| Crystal | Case | Functional | Remark | Energy change from the stoichiometric interface (relative to N2 at 0 K, uncorrected) [eV per N removed] |
|---|---|---|---|---|
| w-Al0.67Sc0.33N(0001) capacitor (Pt(111) electrodes, shorted, V = 0) | 8 cation planes thick, ordered alloy with zigzag chains of the rarer cation, fcc Pt strained to fit the film, abrupt single-domain model, with 1/3 N removed for each outermost cation at its top interface, polarized toward the top interface | LDA on r²SCAN+rVV10 geometries | not checked against measurements; includes any change in the interface's reconstruction | 2.17 |